Simulation summary

r2SCAN run on Ru3CuAl2 (P-3m1) finished: calculated electronic band gap = 0.00 eV
HISS run on (001) RuRh₂ surface (I4/mmm, No. 139), 5.7 Å film finished: calculated electronic band gap = 0.00 eV
PBEsol+DMFT run on Ba₂FeNbO₆ (Fm3̄m, No. 225) (remark: not the ground state) finished: calculated electronic band gap = 2.67 eV
evGW0@r²SCAN run on (0001) Li₃As surface (P6₃/mmc, No. 194), 11.7 Å film finished: calculated electronic band gap = 2.37 eV